Crystal	Symmetry	Functional	Result
La8AsTe4S3	R-3m	r²SCAN+rVV10	mean atoms-in-molecules (AIM) charge on La 1.52 e; mean atoms-in-molecules (AIM) charge on As -1.88 e; mean atoms-in-molecules (AIM) charge on Te -1.36 e; mean atoms-in-molecules (AIM) charge on S -1.63 e
Zr2Se2S	C2/m	r2SCAN meta-GGA	mean atoms-in-molecules (AIM) charge on Zr 1.85 e; mean atoms-in-molecules (AIM) charge on Se -1.20 e; mean atoms-in-molecules (AIM) charge on S -1.31 e
CuAl2(P2O7)2	P21/c	r²SCAN+U	mean atoms-in-molecules (AIM) charge on Cu 1.28 e; mean atoms-in-molecules (AIM) charge on Al 2.63 e; mean atoms-in-molecules (AIM) charge on P 3.92 e; mean atoms-in-molecules (AIM) charge on O -1.59 e
Na3Er2SbTe6	C2/m	r²SCAN+rVV10	mean atoms-in-molecules (AIM) charge on Na 0.85 e; mean atoms-in-molecules (AIM) charge on Er 1.80 e; mean atoms-in-molecules (AIM) charge on Sb 0.77 e; mean atoms-in-molecules (AIM) charge on Te -1.15 e
TbCo2In	Pmma	r2SCAN meta-GGA	mean atoms-in-molecules (AIM) charge on Tb 1.42 e; mean atoms-in-molecules (AIM) charge on Co -0.39 e; mean atoms-in-molecules (AIM) charge on In -0.63 e
SrNi2Ge2	P4/nmm	r2SCAN meta-GGA	mean atoms-in-molecules (AIM) charge on Sr 1.36 e; mean atoms-in-molecules (AIM) charge on Ni -0.37 e; mean atoms-in-molecules (AIM) charge on Ge -0.31 e
CaBrCl	P21/m	r²SCAN+rVV10	mean atoms-in-molecules (AIM) charge on Ca 1.58 e; mean atoms-in-molecules (AIM) charge on Br -0.78 e; mean atoms-in-molecules (AIM) charge on Cl -0.80 e
CsTl2CrCl6	P2_1/c	r²SCAN+U+rVV10	mean atoms-in-molecules (AIM) charge on Cs 0.88 e; mean atoms-in-molecules (AIM) charge on Tl 0.74 e; mean atoms-in-molecules (AIM) charge on Cr 1.67 e; mean atoms-in-molecules (AIM) charge on Cl -0.67 e
SrMnRuP2	I-4m2	r2SCAN meta-GGA	mean atoms-in-molecules (AIM) charge on Sr 1.43 e; mean atoms-in-molecules (AIM) charge on Mn 0.75 e; mean atoms-in-molecules (AIM) charge on Ru -0.22 e; mean atoms-in-molecules (AIM) charge on P -0.98 e
AgW6Te6	C2/m	r²SCAN+rVV10	mean atoms-in-molecules (AIM) charge on Ag 0.22 e; mean atoms-in-molecules (AIM) charge on W 0.47 e; mean atoms-in-molecules (AIM) charge on Te -0.51 e
Ca3Y3ScS8	R-3m	r2SCAN meta-GGA	mean atoms-in-molecules (AIM) charge on Ca 1.47 e; mean atoms-in-molecules (AIM) charge on Y 1.91 e; mean atoms-in-molecules (AIM) charge on Sc 1.82 e; mean atoms-in-molecules (AIM) charge on S -1.50 e
Y3IrAu2	P4/mmm	r2SCAN meta-GGA	mean atoms-in-molecules (AIM) charge on Y 1.72 e; mean atoms-in-molecules (AIM) charge on Ir -1.94 e; mean atoms-in-molecules (AIM) charge on Au -1.61 e
C12H26Cl2N2O2	P-1	r²SCAN+rVV10	mean atoms-in-molecules (AIM) charge on C 0.19 e; mean atoms-in-molecules (AIM) charge on H 0.15 e; mean atoms-in-molecules (AIM) charge on O -1.19 e; mean atoms-in-molecules (AIM) charge on N -1.13 e; mean atoms-in-molecules (AIM) charge on Cl -0.76 e
AgPoBr4	Cccm	r²SCAN+rVV10	mean atoms-in-molecules (AIM) charge on Ag 0.52 e; mean atoms-in-molecules (AIM) charge on Po 1.24 e; mean atoms-in-molecules (AIM) charge on Br -0.44 e
Ca3Pt3Cu	Cmcm	r2SCAN meta-GGA	mean atoms-in-molecules (AIM) charge on Ca 1.38 e; mean atoms-in-molecules (AIM) charge on Pt -1.36 e; mean atoms-in-molecules (AIM) charge on Cu -0.07 e
Hf3PdPt12	P4/mmm	r2SCAN meta-GGA	mean atoms-in-molecules (AIM) charge on Hf 2.00 e; mean atoms-in-molecules (AIM) charge on Pd 0.12 e; mean atoms-in-molecules (AIM) charge on Pt -0.51 e